RPBE + transition-state theory with a kT/h prefactor gives an O vacancy near the interface of amorphous Al2O3 on amorphous InGa3Zn2O8 (1.3 Å into the amorphous Al2O3 from interface 2, total charge 0, reaction: the O vacancy + H2 → 2 H on its cations) (remark: one path at one site in one model; not checked against measurements) a lg(kf/s⁻¹), ZPE-corrected, at 125 °C of 10.9, a lg(kf/s⁻¹), ZPE-corrected, at 400 °C of 11.9, a log10 of the ZPE-corrected reverse rate constant in s⁻¹ at 125 °C of -1.9 and a log10 of the ZPE-corrected reverse rate constant in s⁻¹ at 400 °C of 4.4.

ωB97M-V//ωB97X-D3(BJ) gives the gas-phase dissociative ionization e⁻ + ZnMe(O2CH) → Zn(O2CH)⁺ + CH3 + 2 e⁻ (remark: not checked against measurements) a thermochemical onset at 0 K of 11.41 eV.

r2SCAN+rVV10 predicts that HfO₂ (polar orthorhombic Pca2₁) doped with Sr on 3.12% of the cation sublattice and charge-balanced by vacancies on 1.56% of O sites (0 GPa, one Hf₃₁SrO₆₃ quasirandom supercell, spatially uniform +P to −P switching, cross-plane oxygen motion through Pbcm) (remark: this method missed its lab check; real films switch at far lower fields) has a homogeneous-switching coercive field from the path's steepest slope, forward of 18.2 MV/cm and an intrinsic coercive field from the maximum slope of the switching path, backward of 18.1 MV/cm.

a collision-limit estimate on PBE0-D3(BJ) predicts that the gas-phase reaction ScCp2F → ScCp2 + F (remark: not checked against measurements) has a log10 of the upper-bound first-order rate constant (s⁻¹) in the high-pressure limit at 200 °C of -49.3, a log10 of the upper-bound first-order rate constant (s⁻¹) in the high-pressure limit at 300 °C of -37.7 and a log10 of the upper-bound first-order rate constant (s⁻¹) in the high-pressure limit at 400 °C of -29.6.

r2SCAN+rVV10 gives one HF molecule in BPSG (Si₂₈B₆P₄O₇₅ model, Si:B:P = 14:3:2) (at rest in the lowest-energy site of one cell, centered 2.52 Å from the nearest atom of the pristine glass, shortest contact H–O 1.61 Å) (remark: the glass is a bond-switching model; for the intact gas, which may also react with the glass) a harmonic vibrational frequency of the guest's highest mode with the glass atoms frozen of 3450 1/cm, a harmonic wavenumber ν̃ of the 2nd highest guest mode in a rigid glass matrix of 760 1/cm, a harmonic wavenumber ν̃ of the 3rd highest guest mode in a rigid glass matrix of 740 1/cm, a 4th highest harmonic vibrational wavenumber of the guest in the rigid glass of 200 1/cm, a 5th highest harmonic vibrational wavenumber of the guest in the rigid glass of 90 1/cm and a 6th highest harmonic vibrational wavenumber of the guest in the rigid glass of 40 1/cm.

transition-state theory on rev-vdW-DF2//r2SCAN+rVV10 predicts that the reaction AlMe2(OiPr) → AlMe(OiPr)* + Me* (AlMe2(OiPr) = isopropoxodimethylaluminium) at a full inhibitor layer of aniline (bound by aniline → C6H6N* + ½ H2; 1.9 per nm²), less one molecule per cell, on clean Ru(0001) (10 Pa gas pressure, 1.57 nm² cell) (remark: not checked against measurements; from a constrained structure, not a true saddle; the product can fall back, so it assumes a further step that takes 1 s; with estimated vibrations) has a common logarithm of the net per-site reaction rate in s⁻¹ at 150 °C, competition from other reactions ignored of 2.2, a common logarithm of the net per-site reaction rate in s⁻¹ at 250 °C, competition from other reactions ignored of 1.8 and a common logarithm of the net per-site reaction rate in s⁻¹ at 350 °C, competition from other reactions ignored of 1.4.

RPBE on rescaled r2SCAN geometries predicts that a substrate-free layer, 1.45 nm thick, parallel to the (111) plane of Cu (copper) [Fm-3m] (thickness 7 ML, temperature 300 K, current direction [1-21]) (remark: not checked against measurements) has a conductance per unit width in the ballistic limit (Fermi energy shifted by -0.2 eV) of 19.7 G₀/nm, a conductance per unit width in the ballistic limit (Fermi energy shifted by -0.1 eV) of 20.1 G₀/nm, a conductance per unit width in the ballistic limit (Fermi energy shifted by +0.1 eV) of 20.6 G₀/nm and a conductance per unit width in the ballistic limit (Fermi energy shifted by +0.2 eV) of 20.6 G₀/nm.

ωB97M-V//r2SCAN+rVV10 gives the reaction O-H* + O-SiH2Cl* → (O)2SiH2* + HCl (later ligand exchange; following O-H* + SiH2Cl2 → O-SiH2Cl* + HCl; the grafted Si is bonded to one O of the surface) on Si(100)-(2×1), OH + H on every dimer, non-alternating (all OH on the same side of the dimer row) (cell cross-section 1.18 nm² parallel to the surface) (remark: not checked against measurements) a reaction energy to the separated products of 0.55 eV, a reaction energy ΔE before by-product desorption, products adsorbed of 0.26 eV and a ΔE_des of the gaseous product of 0.29 eV.

rev-vdW-DF2//r2SCAN+rVV10 gives the reaction Bi (adatom) + Sb (top layer) → Bi (top layer) + Sb (adatom) (incorporation of an adatom) on clean Si(001)-2×1, with its top layer of Sb (2.36 nm² cell) (remark: not checked against measurements; includes a rearrangement of the surface) an incorporation energy, with negative values meaning that incorporation is favored of 0.20 eV.

scalar-relativistic MP2 gives a free pair of neutral carbon and copper atoms (pair energy minus the sum of the isolated-atom energies, lowest state found) (remark: not checked against measurements) an interaction energy at a separation of 0.9 Å of 34.12 eV, an interaction energy at a separation of 1 Å of 19.76 eV, an interaction energy at a separation of 1.1 Å of 10.78 eV, an interaction energy at a separation of 1.2 Å of 5.091 eV, an interaction energy at a separation of 1.3 Å of 1.638 eV and an interaction energy at a separation of 1.4 Å of -0.409 eV.

HSE06-D3(BJ)//r2SCAN+rVV10 gives the reaction [C2H3O2]* + Ru(acac)3 → acac* + [C2H3O2]Ru(acac)2 (Ru(acac)3 = tris(acetylacetonato)ruthenium) at a full inhibitor layer of acetic acid (bound by AcOH + NH2* → C2H3O2* + NH3; 4.3 per nm²) on NH₂/NH-terminated amorphous Si₃N₄ (4.3 NH₂/nm², 4.3 NH/nm²) (cell footprint 1.16 nm²) (remark: not checked against measurements; crowded by its periodic images; from a constrained structure, not a true saddle; its edge-sharing tetrahedra may be unusually reactive; one patch of a glass that a learned potential made; the slab has a lower form) a surface reaction barrier starting from the adsorbed state of 4.54 eV.

r2SCAN with semicore states predicts that an O atom (bonded to 1 In, 1 Ga and 1 Zn at 1.83 to 2.28 Å) in a-InGaZnO (In:Ga:Zn = 2:1:2) (melt-quench model no. 4, without defects) (remark: such values missed their lab check; a learned potential made the glass) has a ¹⁷O quadrupolar coupling constant C_Q of 4.59 MHz.

PBEsol on rescaled r2SCAN geometries predicts that a substrate-free layer, 0.21 nm thick, parallel to the (0001) plane of VSi₂ (vanadium disilicide) [P6₂22] (1-atomic-layer slab) has a Fermi-level DOS per atom of 1.23 states/(eV atom).

HSE06 on r2SCAN+rVV10 geometries gives a defect associate of a vacant Ga site and O replacing N at the 180° (10-10) domain boundary in wurtzite-type GaN (IDB* (zigzag) domain wall, total defect charge q = -2, defect at x, y, z = (0.333, 0.667, 0) and (-0.333, 0.333, 0) in the non-polar parent phase cell, one per 99 Å² of wall area, no bowing or kinks during wall motion) (remark: not checked against measurements; uncorrected for its images' field, which can attract the wall) an Ea for domain-wall motion past the defect (overall, easy direction) of 4.129 eV and an overall DW propagation barrier across the defect site (harder direction) of 4.224 eV.

PBE0-D3(BJ) predicts that gaseous InBr3(OH2) has a molecular dipole of 3.76 D, an ε_HOMO of -8.32 eV, a theoretical E_LUMO − E_HOMO of 6.00 eV, a zero-point vibrational energy (ZPVE) of 71.3 kJ mol⁻¹, a S⦵(298 K) of 432 J/(mol K) and an ω of the strongest IR band (harmonic) of 485 1/cm.

harmonic transition-state theory on optB88-vdW//rev-vdW-DF2 gives the surface reaction WF₆* + Si* → WF₅* + SiF* on the Si-terminated (112) surface of tetragonal WSi₂ (remark: the same calculation in rev-vdW-DF2 missed its lab check on barriers; DFT didn't follow the whole path) a log10 k_fwd (s⁻¹ per site, unit coverages) at 200 °C of 1.5, a log10 k_fwd (s⁻¹ per site, unit coverages) at 300 °C of 3.4 and a log10 k_fwd (s⁻¹ per site, unit coverages) at 400 °C of 4.8.